Simulation summary

HSE06+D3 predicts that BiAs2SbSe2Te4 (Pm) (remark: doubtful: the cells may differ in a second way, such as a distortion that only some of them made, so their differences needn't come from the stated change) has an energy of mixing from Bi3SbSe2Te4 and As3SbSe2Te4 in the R3m structure of 19.20 meV/atom.
GGA-PBEsol gives tetragonal Fe2Pt9Zn (P4/mmm) a density of states within about 0.4 eV of the Fermi level of 0.906 states/eV per atom, a spin polarisation near the Fermi level of -21.05 % and a largest spin moment on one atom of 3.250 μB.
r²SCAN gives a Sb_In^0 center (site 3 of 3) in orthorhombic In3Al2AsSb4 (Imm2) (calculated in a cell of 30 atoms) a mean outward shift of the defect site's first shell of neighbours of 0.135 Å and a largest shift of a host atom of 0.147 Å.
MS-B86bl gives the (110) surface plane of cubic RhCoAl2 (Fm-3m) (12.3-Å-thick slab) (remark: doubtful: it includes the strain energy of another functional's geometry) a surface energy of 2.16 J/m2.
r²SCAN predicts that a V_Ta^0 center in tetragonal BaCaTa2O6 (P4/mmm) (calculated in a cell of 40 atoms) has a mean outward shift of the defect site's first shell of neighbours of 0.131 Å and a largest shift of a host atom of 0.552 Å.
GGA-PBEsol predicts that a V_Si^0 center in triclinic Y6Si2SbTe3 (P-1) (calculated in a cell of 36 atoms) has a density of states within about 0.4 eV of the Fermi level of 0.326 states/eV per atom.
GGA-PBEsol predicts that a K_Ba center in tetragonal BaGd2PdO5 (P4/mbm) (1-in-4 replacement) has a net spin moment of the cell of 55 μB and a largest spin moment on one atom of 6.829 μB.
vdW-DF-C09 predicts that the (110) surface plane of tetragonal TaNiAl2 (P4/mmm) (4.0-Å-thick slab) has a calculated band gap of 0.00 eV.
optB86b-vdW gives a (001) thin film of GeTe2 (~12 Å thick) an ionization energy of 5.23 eV.
HISS predicts that the (100) surface plane of tetragonal Sr2NiO3Cl (P4/nmm) (9.5-Å-thick slab) has a work function of 5.33 eV.
MACE-MPA-0+D3(BJ) (machine-learned potential) predicts that a neutral Cd vacancy (site 3 of 4) in Cd4STe3 (R3m) (32-atom cell, from the pure elements) has a formation energy of 1.86 eV.
MGGAC predicts that a nanosheet of monoclinic HfZrS3Se (C2/m) (5L) has a calculated band gap of 1.36 eV.
r²SCAN+SOC gives the (100) surface of BaCuSeF (P4/nmm) (8.3 Å film) (remark: doubtful: it includes the strain energy of another functional's geometry) a surface energy of 0.46 J/m2.
r²SCAN gives a Pd_As^0 center in tetragonal CoPd5As (P4/mmm) (calculated in a cell of 28 atoms) a mean outward shift of the defect site's first shell of neighbours of 0.100 Å and a largest shift of a host atom of 0.117 Å.
r²SCAN predicts that an Ir_Ga center in hexagonal InGaO3 (P63/mmc) (1-in-6 replacement) has a substitution energy of 6.01 eV.
mBEEF gives a Sn_As center in orthorhombic CoAsO4 (Pnc2) (1-in-4 replacement) a net spin moment of the cell of 1 μB and a largest spin moment on one atom of 0.444 μB.